SnCdPb2Se4 (space group R-3m) / HSE06 hybrid DFT / computed minimum vertical band gap 0.595 eV / harmonic mean of the directional hole effective masses 0.247 m_0
ordered In0.6Al0.4P0.2Sb0.8 (space group C2) / HSE06 hybrid DFT / computed minimum vertical band gap 1.097 eV / median energy of optical transitions 3.793 eV
Pb2HfZrF12 (space group C222) / PBE0-1/3 / computed minimum vertical band gap 8.003 eV
Hg3PbTe4 (space group P-43m) / r2SCAN0 / computed minimum vertical band gap 1.783 eV
MgGe2I6 (space group C2/m) / HSE06 hybrid DFT / computed minimum vertical band gap 3.022 eV
CdN3 (space group P21/c), at 8 GPa / HSE06+D3 / computed minimum vertical band gap 1.151 eV
ordered Sn0.2Si0.8 (space group Imm2) / DFT (PBEsol) (remark: doubtful: the gap is so narrow that the bands may be crossed or inverted) / computed minimum vertical band gap 0.101 eV
hydrogen bromide phase III (space group Cmc21) / PBEsol+D3(BJ) / computed minimum vertical band gap 4.711 eV
InCs2Cl5 (space group P4/mmm) / DD-r2SCANH / computed minimum vertical band gap 6.678 eV
C2H6N4Se2 (space group P21/c), +1.5% biaxial strain in the (001) plane, other dimensions held / DD-RSH-CAM / computed minimum vertical band gap 3.096 eV
C10H5F5Fe (space group P21/m), at 3 GPa / HSE06+D3 / computed minimum vertical band gap 4.950 eV
NiLuLiGe (space group F-43m) / HSE06 hybrid DFT / computed minimum vertical band gap 1.217 eV / harmonic mean of the directional hole effective masses 0.213 m_0
ordered Mg0.5Hg0.5Te0.125S0.125Se0.75 (space group Cm) / DFT (PBEsol) (remark: doubtful: the gap is so narrow that the bands may be crossed or inverted) / computed minimum vertical band gap 0.095 eV
silver thioarsenate (space group Pmn21) / M06-2X / computed minimum vertical band gap 4.425 eV
SnPb2S3 (space group Immm), initial space group Imm2 / HSE06 hybrid DFT / computed minimum vertical band gap 0.410 eV
ordered Zn0.5Hg0.5S0.5Se0.5 (space group P3m1), ε_biax = -4.5% in the (10-10) plane, all other strains zero / M11 / computed minimum vertical band gap 5.838 eV